First-principles data

PbZrO<sub>3</sub> (P2<sub>1</sub>/m) by HSE06 => shortest distance from Pb to its first shell of neighbours 2.231 Å, longest distance from Pb to its first shell of neighbours 2.328 Å
Mg<sub>2</sub>Hg<sub>2</sub>BeZn<sub>3</sub>S<sub>8</sub> (Pm) by PET-OMAD-S (machine-learned potential) (remark: without LO-TO splitting) => top optical phonon 554 cm-1
Ca<sub>2</sub>Ag<sub>2</sub>MnNi<sub>7</sub> (Pm) by PBEsol => net moment 0.28 μB/atom
W<sub>2</sub>Mo<sub>3</sub>Ni (Pmmm) by PET-OMat-S (machine-learned potential) (remark: without LO-TO splitting) => top optical phonon 234 cm-1
stannite Cu2ZnSiTe4 (I-42m), +1.6% biaxial strain in the (001) plane by HSE06 => calculated smallest direct gap 1.085 eV; vs experimental value: unstrained Cu2ZnSiTe4 (tetragonal, I-42m): band gap = 1.47 eV
K<sub>4</sub>Cd<sub>4</sub>As<sub>2</sub>BiSb (I4mm), biaxially strained by -1.2% in the (110) plane by HLE16 => calculated band gap 0.71 eV
Mg2GeS4 (P-3m1) by TASK => hole mass (harmonic mean over directions) 2.409 m_e
C6H14Se5 (C2), at 3 GPa by DSH => calculated smallest direct gap 5.090 eV
IrAlCoCu (P3m1) by PBEsol => density of states within about 0.2 eV of the Fermi level 0.929 states/eV per atom, mean Fermi velocity 2.330 10⁵ m/s, spin polarisation near the Fermi level -3.14 %, largest spin moment on one atom 1.042 μB
RbNa<sub>2</sub>Au<sub>3</sub>BiAs (R3m) by LDA => volume 24.1 Å³/atom
Cr5W4 (P-3m1) by RPA@r²SCAN => energy of formation 0.08 eV/atom
CaS2 (Pna21) by r2SCAN (remark: doubtful) => hole mass (harmonic mean over directions) 0.733 m_e
In3As2Sb (P-3m1), -1.2% uniaxial strain along [0001] by HSE06 => calculated band gap 0.00 eV
V2MoZrN4 (P-6m2) by vdW-DF3-opt1 => density of states within about 0.2 eV of the Fermi level 0.599 states/eV per atom
beta-quartz GeO<sub>2</sub> (P6<sub>2</sub>22) by HSE06 => calculated band gap 5.27 eV; vs experimental value: GeO2 (rutile, P42/mnm): band gap = 4.68 eV
V2MoGe2Si4 (C2), at 6 GPa by r2SCAN => density of states within about 0.2 eV of the Fermi level 0.450 states/eV per atom
CsTcF<sub>6</sub> (R-3m), biaxially strained by -1.5% in the (0001) plane by r2SCAN => energy relative to the unstrained cell 0.951 meV/atom, mean in-plane stress, positive in tension -0.418 GPa
CoNi<sub>3</sub>SiGe (P3m1), at p = 6 GPa by MS2 => density of states within about 0.2 eV of the Fermi level 0.548 states/eV per atom
Mn<sub>2</sub>Rh<sub>3</sub>Ge (P6<sub>3</sub>/mmc) by PBEsol (remark: not the ground state) => bulk modulus 180 GPa
TaNb2WSe8 (Imm2) by r²SCAN-L (remark: doubtful: it includes the strain energy of another functional's geometry) => energy of formation -0.82 eV/atom
NiGa4 (P3121) by PBEsol => energy of formation -0.19 eV/atom
La<sub>2</sub>ZnSi (P4/mmm) by HSE06 => volume 25.9 Å³/atom
Cs<sub>2</sub>PbCl<sub>5</sub>Br (I4mm) by HSE06 => calculated smallest direct gap 2.419 eV
Cu<sub>5</sub>In<sub>4</sub> (I4/mmm) by PBEsol => volume 16.3 Å³/atom